Relaxed structures from a DFT study of CF3C(O)O adsorbed on Ir(111) precovered with 5.8 O per nm²

They can include metastable forms and reference structures, such as a clean host or a free molecule. Learned potentials proposed many of the starting structures, and made any amorphous part.

A slab (C2F3Ir96O8), relaxed in rev-vdW-DF2 with the first 64 atoms held:
109
Lattice="10.9144 0 0 -5.4572 9.4522 0 0 0 30" pbc="T T F"
Ir 1.364 0.788 6
Ir 4.093 0.788 6
Ir 6.822 0.788 6
Ir 9.55 0.788 6
Ir 0 3.151 6
Ir 2.729 3.151 6
Ir 5.457 3.151 6
Ir 8.186 3.151 6
Ir -1.364 5.514 6
Ir 1.364 5.514 6
Ir 4.093 5.514 6
Ir 6.822 5.514 6
Ir -2.729 7.877 6
Ir 0 7.877 6
Ir 2.729 7.877 6
Ir 5.457 7.877 6
Ir 0 0 8.228
Ir 2.729 0 8.228
Ir 5.457 0 8.228
Ir 8.186 0 8.228
Ir -1.364 2.363 8.228
Ir 1.364 2.363 8.228
Ir 4.093 2.363 8.228
Ir 6.822 2.363 8.228
Ir -2.729 4.726 8.228
Ir 0 4.726 8.228
Ir 2.729 4.726 8.228
Ir 5.457 4.726 8.228
Ir -4.093 7.089 8.228
Ir -1.364 7.089 8.228
Ir 1.364 7.089 8.228
Ir 4.093 7.089 8.228
Ir 0 1.575 10.456
Ir 2.729 1.575 10.456
Ir 5.457 1.575 10.456
Ir 8.186 1.575 10.456
Ir -1.364 3.938 10.456
Ir 1.364 3.938 10.456
Ir 4.093 3.938 10.456
Ir 6.822 3.938 10.456
Ir -2.729 6.301 10.456
Ir 0 6.301 10.456
Ir 2.729 6.301 10.456
Ir 5.457 6.301 10.456
Ir -4.093 8.665 10.456
Ir -1.364 8.665 10.456
Ir 1.364 8.665 10.456
Ir 4.093 8.665 10.456
Ir 1.364 0.788 12.684
Ir 4.093 0.788 12.684
Ir 6.822 0.788 12.684
Ir 9.55 0.788 12.684
Ir 0 3.151 12.684
Ir 2.729 3.151 12.684
Ir 5.457 3.151 12.684
Ir 8.186 3.151 12.684
Ir -1.364 5.514 12.684
Ir 1.364 5.514 12.684
Ir 4.093 5.514 12.684
Ir 6.822 5.514 12.684
Ir -2.729 7.877 12.684
Ir 0 7.877 12.684
Ir 2.729 7.877 12.684
Ir 5.457 7.877 12.684
Ir 2.733 0.011 14.897
Ir -1.363 2.38 14.891
Ir 1.358 2.351 14.926
Ir 4.088 2.373 14.924
Ir 6.839 2.35 14.897
Ir 0.017 4.722 14.895
Ir 2.738 4.729 14.935
Ir 5.462 4.725 14.862
Ir 8.174 4.732 14.919
Ir -1.359 7.091 14.868
Ir 1.364 7.072 14.926
Ir 4.091 7.106 14.906
Ir 6.822 7.071 14.921
Ir -0.001 9.45 14.915
Ir 2.723 9.449 14.87
Ir 5.461 9.431 14.909
Ir 5.491 1.501 17.127
Ir -0.008 1.569 17.076
Ir 2.708 1.579 17.114
Ir 8.218 1.578 17.11
Ir -1.365 3.936 17.097
Ir 1.365 3.894 17.125
Ir 6.849 3.895 17.122
Ir 0.008 6.274 17.122
Ir 5.482 6.298 17.143
Ir -4.087 8.645 17.103
Ir -1.324 8.703 17.14
Ir 1.287 8.67 17.135
Ir 4.107 3.921 17.151
Ir -2.782 6.246 17.221
Ir 2.684 6.263 17.181
Ir 4.148 8.668 17.202
O 5.506 3.067 18.425
O 4.131 5.522 18.444
O -2.694 7.949 18.426
O 2.651 7.906 18.411
O 9.579 0.864 18.466
O -1.304 5.465 18.453
O 2.614 1.739 19.22
O 1.46 3.711 19.227
C 2.041 2.725 19.765
C 1.992 2.705 21.318
F 0.792 2.21 21.699
F 2.958 1.928 21.825
F 2.123 3.944 21.813

A slab (C2F3Ir96O8), relaxed in rev-vdW-DF2 with the first 64 atoms held:
109
Lattice="10.9144 0 0 -5.4572 9.4522 0 0 0 30" pbc="T T F"
Ir 1.364 0.788 6
Ir 4.093 0.788 6
Ir 6.822 0.788 6
Ir 9.55 0.788 6
Ir 0 3.151 6
Ir 2.729 3.151 6
Ir 5.457 3.151 6
Ir 8.186 3.151 6
Ir -1.364 5.514 6
Ir 1.364 5.514 6
Ir 4.093 5.514 6
Ir 6.822 5.514 6
Ir -2.729 7.877 6
Ir 0 7.877 6
Ir 2.729 7.877 6
Ir 5.457 7.877 6
Ir 0 0 8.228
Ir 2.729 0 8.228
Ir 5.457 0 8.228
Ir 8.186 0 8.228
Ir -1.364 2.363 8.228
Ir 1.364 2.363 8.228
Ir 4.093 2.363 8.228
Ir 6.822 2.363 8.228
Ir -2.729 4.726 8.228
Ir 0 4.726 8.228
Ir 2.729 4.726 8.228
Ir 5.457 4.726 8.228
Ir -4.093 7.089 8.228
Ir -1.364 7.089 8.228
Ir 1.364 7.089 8.228
Ir 4.093 7.089 8.228
Ir 0 1.575 10.456
Ir 2.729 1.575 10.456
Ir 5.457 1.575 10.456
Ir 8.186 1.575 10.456
Ir -1.364 3.938 10.456
Ir 1.364 3.938 10.456
Ir 4.093 3.938 10.456
Ir 6.822 3.938 10.456
Ir -2.729 6.301 10.456
Ir 0 6.301 10.456
Ir 2.729 6.301 10.456
Ir 5.457 6.301 10.456
Ir -4.093 8.665 10.456
Ir -1.364 8.665 10.456
Ir 1.364 8.665 10.456
Ir 4.093 8.665 10.456
Ir 1.364 0.788 12.684
Ir 4.093 0.788 12.684
Ir 6.822 0.788 12.684
Ir 9.55 0.788 12.684
Ir 0 3.151 12.684
Ir 2.729 3.151 12.684
Ir 5.457 3.151 12.684
Ir 8.186 3.151 12.684
Ir -1.364 5.514 12.684
Ir 1.364 5.514 12.684
Ir 4.093 5.514 12.684
Ir 6.822 5.514 12.684
Ir -2.729 7.877 12.684
Ir 0 7.877 12.684
Ir 2.729 7.877 12.684
Ir 5.457 7.877 12.684
Ir 2.734 0.011 14.897
Ir 4.1 2.344 14.916
Ir 1.355 2.351 14.924
Ir 6.837 2.352 14.902
Ir 9.54 2.37 14.918
Ir 0.014 4.719 14.895
Ir 2.733 4.719 14.923
Ir 5.458 4.726 14.863
Ir 8.178 4.731 14.925
Ir -4.078 7.082 14.897
Ir -1.356 7.094 14.867
Ir 1.351 7.091 14.926
Ir 4.09 7.105 14.903
Ir 5.463 9.43 14.908
Ir 0.006 9.451 14.946
Ir 2.725 9.451 14.871
Ir -0.001 1.563 17.065
Ir 2.708 1.583 17.116
Ir -1.362 3.937 17.098
Ir 1.396 3.914 17.107
Ir 4.109 3.991 17.092
Ir 6.806 3.959 17.122
Ir 0.007 6.272 17.119
Ir 2.746 6.25 17.099
Ir 5.467 6.298 17.07
Ir -4.076 8.648 17.104
Ir -1.375 8.677 17.127
Ir 5.408 1.557 17.183
Ir 8.226 1.617 17.204
Ir -2.775 6.258 17.229
Ir 1.293 8.587 17.212
Ir 4.16 8.623 17.213
O 6.816 0.777 18.431
O 5.419 3.211 18.442
O 2.73 7.768 18.441
O 9.661 0.818 18.476
O -1.295 5.463 18.456
O -2.726 7.936 18.456
O 2.616 1.755 19.22
O 1.472 3.732 19.217
C 2.043 2.744 19.76
C 1.984 2.721 21.312
F 0.802 2.18 21.683
F 2.976 1.981 21.825
F 2.064 3.963 21.811

A slab (C2F3Ir96O8), relaxed in rev-vdW-DF2 with the first 64 atoms held:
109
Lattice="10.9144 0 0 -5.4572 9.4522 0 0 0 30" pbc="T T F"
Ir 1.364 0.788 6
Ir 4.093 0.788 6
Ir 6.822 0.788 6
Ir 9.55 0.788 6
Ir 0 3.151 6
Ir 2.729 3.151 6
Ir 5.457 3.151 6
Ir 8.186 3.151 6
Ir -1.364 5.514 6
Ir 1.364 5.514 6
Ir 4.093 5.514 6
Ir 6.822 5.514 6
Ir -2.729 7.877 6
Ir 0 7.877 6
Ir 2.729 7.877 6
Ir 5.457 7.877 6
Ir 0 0 8.228
Ir 2.729 0 8.228
Ir 5.457 0 8.228
Ir 8.186 0 8.228
Ir -1.364 2.363 8.228
Ir 1.364 2.363 8.228
Ir 4.093 2.363 8.228
Ir 6.822 2.363 8.228
Ir -2.729 4.726 8.228
Ir 0 4.726 8.228
Ir 2.729 4.726 8.228
Ir 5.457 4.726 8.228
Ir -4.093 7.089 8.228
Ir -1.364 7.089 8.228
Ir 1.364 7.089 8.228
Ir 4.093 7.089 8.228
Ir 0 1.575 10.456
Ir 2.729 1.575 10.456
Ir 5.457 1.575 10.456
Ir 8.186 1.575 10.456
Ir -1.364 3.938 10.456
Ir 1.364 3.938 10.456
Ir 4.093 3.938 10.456
Ir 6.822 3.938 10.456
Ir -2.729 6.301 10.456
Ir 0 6.301 10.456
Ir 2.729 6.301 10.456
Ir 5.457 6.301 10.456
Ir -4.093 8.665 10.456
Ir -1.364 8.665 10.456
Ir 1.364 8.665 10.456
Ir 4.093 8.665 10.456
Ir 1.364 0.788 12.684
Ir 4.093 0.788 12.684
Ir 6.822 0.788 12.684
Ir 9.55 0.788 12.684
Ir 0 3.151 12.684
Ir 2.729 3.151 12.684
Ir 5.457 3.151 12.684
Ir 8.186 3.151 12.684
Ir -1.364 5.514 12.684
Ir 1.364 5.514 12.684
Ir 4.093 5.514 12.684
Ir 6.822 5.514 12.684
Ir -2.729 7.877 12.684
Ir 0 7.877 12.684
Ir 2.729 7.877 12.684
Ir 5.457 7.877 12.684
Ir 2.73 0.008 14.898
Ir 1.367 2.36 14.902
Ir 4.098 2.36 14.941
Ir 6.825 2.36 14.865
Ir 9.539 2.364 14.909
Ir 0.014 4.719 14.899
Ir 2.733 4.725 14.941
Ir 5.46 4.726 14.862
Ir 8.179 4.731 14.923
Ir -1.359 7.09 14.869
Ir 1.367 7.087 14.938
Ir 4.092 7.09 14.869
Ir 6.824 7.07 14.919
Ir 0.004 9.449 14.938
Ir 5.458 9.428 14.905
Ir 2.73 9.45 14.87
Ir -0.042 1.533 17.042
Ir 2.695 1.572 17.118
Ir 8.235 1.596 17.138
Ir -1.376 3.871 17.116
Ir 1.357 3.893 17.12
Ir 6.838 3.93 17.131
Ir 0.005 6.269 17.127
Ir 5.47 6.301 17.138
Ir -4.144 8.662 17.118
Ir -1.38 8.666 17.126
Ir 4.145 8.675 17.142
Ir 5.423 1.528 17.186
Ir 4.088 3.918 17.151
Ir -2.798 6.247 17.216
Ir 2.684 6.271 17.182
Ir 1.296 8.612 17.197
O 6.891 0.803 18.418
O 5.489 3.149 18.432
O -1.308 5.447 18.427
O 4.115 5.525 18.433
O -2.747 7.941 18.43
O 2.782 7.911 18.419
O 2.583 1.732 19.226
O 1.444 3.712 19.223
C 2.016 2.724 19.766
C 1.952 2.71 21.319
F 0.719 2.292 21.687
F 2.86 1.877 21.839
F 2.153 3.941 21.813

A slab (C2F3Ir96O8), relaxed in rev-vdW-DF2 with the first 64 atoms held:
109
Lattice="10.9144 0 0 -5.4572 9.4522 0 0 0 30" pbc="T T F"
Ir 1.364 0.788 6
Ir 4.093 0.788 6
Ir 6.822 0.788 6
Ir 9.55 0.788 6
Ir 0 3.151 6
Ir 2.729 3.151 6
Ir 5.457 3.151 6
Ir 8.186 3.151 6
Ir -1.364 5.514 6
Ir 1.364 5.514 6
Ir 4.093 5.514 6
Ir 6.822 5.514 6
Ir -2.729 7.877 6
Ir 0 7.877 6
Ir 2.729 7.877 6
Ir 5.457 7.877 6
Ir 0 0 8.228
Ir 2.729 0 8.228
Ir 5.457 0 8.228
Ir 8.186 0 8.228
Ir -1.364 2.363 8.228
Ir 1.364 2.363 8.228
Ir 4.093 2.363 8.228
Ir 6.822 2.363 8.228
Ir -2.729 4.726 8.228
Ir 0 4.726 8.228
Ir 2.729 4.726 8.228
Ir 5.457 4.726 8.228
Ir -4.093 7.089 8.228
Ir -1.364 7.089 8.228
Ir 1.364 7.089 8.228
Ir 4.093 7.089 8.228
Ir 0 1.575 10.456
Ir 2.729 1.575 10.456
Ir 5.457 1.575 10.456
Ir 8.186 1.575 10.456
Ir -1.364 3.938 10.456
Ir 1.364 3.938 10.456
Ir 4.093 3.938 10.456
Ir 6.822 3.938 10.456
Ir -2.729 6.301 10.456
Ir 0 6.301 10.456
Ir 2.729 6.301 10.456
Ir 5.457 6.301 10.456
Ir -4.093 8.665 10.456
Ir -1.364 8.665 10.456
Ir 1.364 8.665 10.456
Ir 4.093 8.665 10.456
Ir 1.364 0.788 12.684
Ir 4.093 0.788 12.684
Ir 6.822 0.788 12.684
Ir 9.55 0.788 12.684
Ir 0 3.151 12.684
Ir 2.729 3.151 12.684
Ir 5.457 3.151 12.684
Ir 8.186 3.151 12.684
Ir -1.364 5.514 12.684
Ir 1.364 5.514 12.684
Ir 4.093 5.514 12.684
Ir 6.822 5.514 12.684
Ir -2.729 7.877 12.684
Ir 0 7.877 12.684
Ir 2.729 7.877 12.684
Ir 5.457 7.877 12.684
Ir 2.746 0.004 14.921
Ir 8.178 0.003 14.918
Ir -1.358 2.381 14.893
Ir 1.369 2.369 14.902
Ir 4.081 2.373 14.917
Ir 6.819 2.357 14.861
Ir -2.723 4.748 14.904
Ir 2.72 4.738 14.919
Ir 5.477 4.714 14.888
Ir -1.36 7.089 14.868
Ir 1.368 7.07 14.922
Ir 4.096 7.082 14.866
Ir 6.821 7.072 14.918
Ir 0.002 9.43 14.93
Ir 5.461 9.431 14.903
Ir -0.001 4.731 14.96
Ir 0.011 1.524 17.041
Ir 2.734 1.608 17.115
Ir 5.434 1.596 17.062
Ir 8.181 1.573 17.087
Ir 1.37 3.908 17.127
Ir 4.15 3.913 17.096
Ir 6.829 3.903 17.124
Ir 5.485 6.261 17.125
Ir -4.15 8.667 17.111
Ir 4.152 8.694 17.115
Ir -1.339 3.86 17.183
Ir -2.792 6.292 17.208
Ir 0.054 6.278 17.205
Ir 2.741 6.265 17.187
Ir -1.359 8.719 17.2
Ir 1.386 8.758 17.177
O -1.352 5.475 18.425
O 0.042 7.908 18.447
O 2.818 7.943 18.422
O -2.809 7.966 18.447
O 8.141 3.077 18.459
O 4.159 5.442 18.456
O 2.626 1.754 19.229
O 1.496 3.736 19.227
C 2.061 2.745 19.771
C 1.999 2.719 21.323
F 0.828 2.149 21.69
F 3.005 1.998 21.836
F 2.05 3.959 21.827
